cubic CsCl(110)/cubic CsAu(110) junction | r2SCAN+rVV10 with HSE06 band edges | valence band step from the substrate to the film: -3.17 eV | conduction band step from the substrate to the film: 2.35 eV
tetragonal ZrO₂(100)/orthorhombic Sr₂SnS₄(100) junction | r2SCAN+rVV10 with HSE06 band edges | valence band step from the substrate to the film: -0.861 eV | conduction band step from the substrate to the film: 1.25 eV
P4/mbm KAlF4(001) on I23 Bi12SiO20(100) | r2SCAN+rVV10 with HSE06 band edges | valence band step from the substrate to the film: -2.54 eV | conduction band step from the substrate to the film: 3.79 eV
Pm-3m SrTiO3(100) on C2/c Ta2O5(110) | r2SCAN+rVV10 with HSE06 band edges | valence band step from the substrate to the film: 0.297 eV | conduction band step from the substrate to the film: -1.05 eV
P-3m1 MgCl2(0001) on Fm-3m PbTe(100) | r2SCAN+rVV10 with HSE06 band edges | valence band step from the substrate to the film: -4.37 eV | conduction band step from the substrate to the film: 2.25 eV
tetragonal InGaAs₂(001) [zincblende (100)]/cubic InP(100) junction, coincidence cell 2 | r2SCAN+rVV10 with HSE06 band edges | valence band step from the substrate to the film: 0.488 eV | conduction band step from the substrate to the film: -0.334 eV
α-Mg₃Sb₂(10-11)/trigonal La₂O₂S(0001) junction | r2SCAN+rVV10 with HSE06 band edges | valence band step from the substrate to the film: 2.63 eV | conduction band step from the substrate to the film: -0.931 eV
cubic CaS(100)/cubic ZrOS(100) junction | r2SCAN+rVV10 with HSE06 band edges | valence band step from the substrate to the film: -0.00211 eV | conduction band step from the substrate to the film: -0.0888 eV